Crystal	Space group	System	Theory	Remark	Result
B<sub>6</sub>N<sub>5</sub>P	Cm	-	PBE+D3(BJ)	-	lattice parameter a 13.11 Å; b lattice parameter 2.569 Å; c 8.754 Å; mass per unit volume 2.111 g/cm^3; average nearest-neighbor distance ⟨d<sub>NN</sub>⟩ 1.481 Å; angle β between the conventional lattice vectors a and c 117.8 °
Hf3ZrO8	P-42m	+0.5% biaxial strain in the (001) plane	PW91	doubtful	hole conductivity effective mass (directional harmonic mean) 1.628 m0
CuO	-	sheet, on the lattice of SnO	PBE	-	work function φ 3.98 eV
CaTi<sub>2</sub>O<sub>5</sub>	Pmmn	-	PBE+rVV10L	-	calculated E<sub>gap</sub> 2.99 eV